DFT results

thallium indium disulfide-II in R3̄m, (112̄0) slab, 7.7 Å slab by DFT-PBEsol → E_surf 0.4 J/m^2
Zr₂Hf₃C₂N₃ in Cm, Vac_Hf⁰ center (site 3 of 3), 30-atom supercell, elemental reference states by DFT (r2SCAN) (remark: doubtful: it includes the strain energy of another functional's geometry) → E_form 4.4 eV